Simulation summary

AgZn2GaTe4 (I-42m) by SG4 → bulk modulus 50 GPa
AsSeCl (P21/m) by LDA → bulk modulus 34 GPa
BaAs2P (C2/m) by GGA-PBEsol → bulk modulus 43 GPa
LiInO2 (R-3m) by GGA-PBEsol → bulk modulus 103 GPa
ordered YScSe0.5S1.5 (Pm) by MACE-MPA-0 (machine-learned potential) → bulk modulus 82 GPa
La5Te (P4/mmm) by GGA-PBEsol → bulk modulus 35 GPa
La3AsPSe (C2/c) by SevenNet-0 (machine-learned potential) → bulk modulus 67 GPa
BeZnSi2P4 (I-4) by PET-MAD-S 1.6 (machine-learned potential) → bulk modulus 88 GPa
SrIrCoSi2 (I-4m2) by PET-OMat-S (machine-learned potential) → bulk modulus 87 GPa
Na4Ag2Br3Cl3 (Amm2) by GGA-PBEsol → bulk modulus 31 GPa
HfPdCuGa (F-43m) by vdW-DF2 → bulk modulus 113 GPa
Hf3SnC (Pm-3m) by optB88-vdW → bulk modulus 145 GPa
Hf2AlSi2 (Immm) by HSE03 → bulk modulus 145 GPa
KCd2InTe2Se2 (Fmm2) by GGA-PBEsol → bulk modulus 24 GPa
Ga6AlP5As2 (R3m) by GGA-PBEsol → bulk modulus 80 GPa
Ta2W2S7Se (P3m1) by rVV10 → bulk modulus 56 GPa
Mg2VTaN4 (P2/m) by GGA-PBEsol → bulk modulus 211 GPa
Hf2TiS4Se2 (Cm) by rVV10 → bulk modulus 39 GPa
ordered Cs0.75Rb0.25I (Cmmm) by GGA-PBEsol → bulk modulus 10 GPa
Lu2S2O6ClF (Pm) by SevenNet-0 (machine-learned potential) → bulk modulus 44 GPa
CuPt-ordered GaP0.5As0.5 (R3m) by GGA-PBEsol → bulk modulus 76 GPa
ordered Eu5Mg0.5Cd0.5 (I4/mmm) by r²SCAN → bulk modulus 15 GPa
Cu2ZnPbS2Se2 (Fmm2) by PET-OMat-S (machine-learned potential) → bulk modulus 58 GPa
Ba2SbZnN (P4/mmm) by optB88-vdW → bulk modulus 45 GPa